First-principles data

tetragonal InTa₂₄Se₇ (space group P4mm) | r²SCAN+rVV10 | calculated density 14.06 g/cm³ | formation energy with respect to competing phases 22 meV per atom | cohesion energy 7.27 eV/atom | density of states at the Fermi energy 0.56 per eV per atom
orthorhombic ZnRu₄GeSi₃ (space group Cmcm) | r²SCAN | modulus of rigidity (G) 81 GPa | Young's modulus (Y) 216 GPa
orthorhombic ordered Sn₀.₅Ge₀.₅F₂ (space group Cmce) | r²SCAN+rVV10 | formation energy -2.33 eV/atom
monoclinic Mo₇TaN₁₂ (space group Cm), (023) surface plane | r²SCAN | γ_surf 2.03 J m⁻²
monoclinic magnesium fluoroborate (space group C2/m) | HSE | calculated bandgap 10.90 eV
antifluorite diberyllium carbide | HSE | calculated bandgap 1.91 eV
orthorhombic GaNi₄La (space group Cmmm) | r²SCAN | formation energy -0.41 eV/atom
cubic InTlCl₂ (space group Fm3̄m) | r²SCAN+rVV10 | calculated density 5.98 g/cm³ | cohesion energy 2.99 eV/atom